- tetragonal barium tungstate, He interstitial: r²SCAN interstitial helium binding energy -0.53 eV, lattice volume expansion due to a single helium interstitial 3.3 Å3, M_tot(host cell + one He atom) − M_tot(host cell) 0.00 μ_B
- Zr6Ni7Ga16 (Fm-3m), interstitial He: r²SCAN (remark: in a cell of 29 atoms) interstitial helium binding energy -1.21 eV, lattice volume expansion due to a single helium interstitial 6.4 Å3
- Ru₂AcP₂ (I4/mmm), He interstitial: r²SCAN (remark: in a cell of 15 atoms) interstitial helium binding energy -1.69 eV, lattice volume expansion due to a single helium interstitial 7.0 Å3
- Nb₂Ta₇NaC₉ (P4/mmm), He interstitial: r²SCAN interstitial helium binding energy -0.97 eV, lattice volume expansion due to a single helium interstitial 2.9 Å3
- Al₇O₁₀ (C2/m), He interstitial: r²SCAN interstitial helium binding energy -0.19 eV, lattice volume expansion due to a single helium interstitial 3.6 Å3, M_tot(host cell + one He atom) − M_tot(host cell) 0.00 μ_B
- NiMo₈P₃ (P1), He interstitial: r²SCAN interstitial helium binding energy -3.13 eV, lattice volume expansion due to a single helium interstitial 10.5 Å3, M_tot(host cell + one He atom) − M_tot(host cell) 0.00 μ_B
- Ga₂Zr₆C (P2₁/c), He interstitial: r²SCAN interstitial helium binding energy -1.62 eV, lattice volume expansion due to a single helium interstitial 3.5 Å3, M_tot(host cell + one He atom) − M_tot(host cell) -2.82 μ_B
- Ta10Ge6Si (P-31m), interstitial He: r²SCAN (remark: in a cell of 17 atoms) interstitial helium binding energy -3.33 eV, lattice volume expansion due to a single helium interstitial 5.6 Å3
- Al₈CO₄N₄ (P3), He interstitial: r²SCAN interstitial helium binding energy -0.58 eV, lattice volume expansion due to a single helium interstitial 2.6 Å3, M_tot(host cell + one He atom) − M_tot(host cell) 0.00 μ_B
- niobium gallium carbide MAX phase, He interstitial: r²SCAN interstitial helium binding energy -2.96 eV, lattice volume expansion due to a single helium interstitial 7.3 Å3, M_tot(host cell + one He atom) − M_tot(host cell) 0.00 μ_B
- Hf3AgC2 (P63/mmc), interstitial He: r²SCAN interstitial helium binding energy -1.97 eV, lattice volume expansion due to a single helium interstitial 5.2 Å3, M_tot(host cell + one He atom) − M_tot(host cell) -0.69 μ_B
- Al₄CON₂ (I4̄2m), He interstitial: r²SCAN interstitial helium binding energy -2.36 eV, lattice volume expansion due to a single helium interstitial 3.8 Å3, M_tot(host cell + one He atom) − M_tot(host cell) 0.00 μ_B
- Hf₉C₂N₈ (P1̄), He interstitial: r²SCAN interstitial helium binding energy -0.68 eV, lattice volume expansion due to a single helium interstitial 1.5 Å3, M_tot(host cell + one He atom) − M_tot(host cell) 0.00 μ_B
- Co₄Zr₇As₈ (F4̄3m), He interstitial: r²SCAN interstitial helium binding energy -0.29 eV, lattice volume expansion due to a single helium interstitial 2.3 Å3, M_tot(host cell + one He atom) − M_tot(host cell) 0.00 μ_B
- AlZn₂Sc₃N (Fd3̄m), He interstitial: GGA-PBEsol interstitial helium binding energy -1.93 eV, lattice volume expansion due to a single helium interstitial 0.7 Å3, M_tot(host cell + one He atom) − M_tot(host cell) 0.00 μ_B
- Al₈IrNi₈Si₂ (R3m), He interstitial: r²SCAN interstitial helium binding energy -1.53 eV, lattice volume expansion due to a single helium interstitial 3.3 Å3, M_tot(host cell + one He atom) − M_tot(host cell) 0.00 μ_B